Simulation summary

With PBEsol, we obtain for Sr$_{3}$Au$_{9}$Ag$_{2}$ intermetallic (space group C2/m) an a-axis lattice constant of 14.28 Å, a unit-cell parameter b of 9.830 Å and a cell parameter along the c axis of 4.546 Å.

With PET-OMAD-S (machine-learned potential), we obtain for a Ge-for-C substitution (site 3 of 5) in WTi$_{2}$Si$_{2}$C$_{5}$ (space group R3m) (1 out of 20) a substitutional energy of 2.57 eV.

With PBEsol, we obtain for a Zn-for-In substitution (next to 1 As and 3 Sb) in InAl$_{2}$As$_{2}$Sb (space group P3m1) (1 out of 8) (remark: doubtful: the moment doesn't fit the electron count, so bands are partly filled on this k-mesh) a calculated energy gap between occupied and unoccupied states of 0.000 eV.

With PBEsol, we obtain for a neutral Hf-on-Ge antisite defect in Hf$_{2}$NbGe (hafnium niobium germanide) (space group P4/mmm) (32-atom host supercell, chemical potentials taken from the elemental phases) a formation energy of 2.20 eV.

Calculations on NdRh2P2 (space group P4/nmm) with PBEsol+SOC yield a DOS near E$_{F}$ (about ±0.2 eV) of 1.702 states/eV per atom, a maximum local spin moment of 2.915 μ_B and a magnitude of the largest atomic orbital magnetic moment of 2.534 μ_B.

Calculations on Mg4Zn4Te3Se5 (space group P1) with PET-OMat-S+D3(BJ) (machine-learned potential) yield a cell volume per atom of 26.5 Å³ per atom.

Calculations on the (001) surface of Cu$_{8}$Sn intermetallic (space group I4/mmm) (5.6 Å thin film) with r2SCAN (remark: doubtful) yield a vacuum work function of 4.41 eV.

Calculations on Sc$_{6}$MnAs$_{2}$ (scandium manganese arsenide) (space group P$\bar{6}$2m) with r²SCAN+rVV10 yield a formation enthalpy of -0.75 eV atom⁻¹.

With PBEsol+SOC, we obtain for Ca$_{3}$Nb$_{3}$Ir$_{6}$AlZn$_{2}$ (space group F222) a cell volume per atom of 18.8 Å³ per atom.

Calculations on Mn (space group I-43m) with PBEsol (remark: doubtful) yield a DOS near E$_{F}$ (about ±0.4 eV) of 1.235 states/eV per atom, a spin polarization near E$_{F}$ of 2.89 % and a maximum local spin moment of 2.491 μ_B. Experimentally, it has an ordered moment of 1.99 μB (α, for Mn, site II, noncollinear antiferromagnetic state, Freeman-Watson form factor, neutron diffraction).

With HSE06, we obtain for the (010) surface of Ti$_{3}$Ru intermetallic (space group Immm) (8.9 Å thin film) (remark: doubtful: it includes the strain energy of another functional's geometry) a surface energy of 2.27 J m-2.

Calculations on a Bi-for-Cr substitution in L12 CrPt$_{3}$ (1 out of 8) with r2SCAN (remark: doubtful) yield a total spin magnetic moment of the cell of 22.49 μ_B.

With HSE06, we obtain for La4YAu5 (space group P4/mmm) (remark: doubtful: it includes the strain energy of another functional's geometry) a formation enthalpy of -0.81 eV atom⁻¹.

With r²SCAN+rVV10, we obtain for the (110) surface of VW$_{3}$Cr$_{4}$ intermetallic (space group P4/mmm) (10.5 Å thin film) a surface energy of 3.82 J m-2.

Calculations on K$_{3}$NaAg$_{2}$SbBi (space group Pm) with PBEsol (remark: doubtful) yield a low-frequency dielectric constant of 15.0.

Calculations on Ba$_{2}$Ga$_{3}$Al$_{4}$Ge (barium gallium aluminum germanide) (space group P$\bar{4}$m2) with HSE06 yield a calculated band-gap energy of 0.00 eV.